Calculated properties

At the SCAN level, Sn₂SiGeS₄Se₄ (space group No. 1) (remark: doubtful: it includes the strain energy of another functional's geometry) shows a ΔE_mix vs. Cm SnGeS₂Se₂ and Cm SnSiS₂Se₂ of -0.274 meV atom⁻¹.